- ZnCl₂ in its bulk form [Pna21], etch reaction ZnCl2(s) + 2 HNMe2(g) → Zn(NMe2)2(g) + 2 HCl(g): rev-vdW-DF2//r2SCAN+rVV10 (remark: only r2SCAN+rVV10 has a lab check's verdict) overall reaction energy per removed atom 3.66 eV